## calcium nickel chloride (CaNiCl5) (C2/c)
PBEsol results
mean distance from the Ni site to its 6 nearest neighbours: 2.270 Å

## VCl2 (C2/m)
r2SCAN0 results
computed band gap: 5.75 eV

## Mg4AsI5 (P-62m)
SevenNet-l3i5 (machine-learned potential) results
formation energy: -0.92 eV per atom

## ZrHfSiGeO8 (I-4m2), biaxially strained by +1.2% in the (001) plane
PBE results
mean electron effective mass: 1.84 electron masses

## zirconium hafnium niobium nitride (ZrHf2Nb2N5) (Imm2)
PBEsol results
formation energy: -1.61 eV per atom

## CuAu-ordered GaAs0.5Sb0.5 (P-4m2)
PBE results
mean distance to the nearest neighbour: 2.565 Å
lattice constant a: 4.239 Å
lattice constant c: 5.978 Å
mean distance from the Ga site to its 4 nearest neighbours: 2.595 Å

## La2IrSn4 intermetallic (Amm2)
PBEsol results
density of states within about 0.2 eV of the Fermi level: 0.563 states/eV per atom

## MnFeNi6 intermetallic (Fm-3m)
PBEsol results
net magnetic moment: 1.22 μB per atom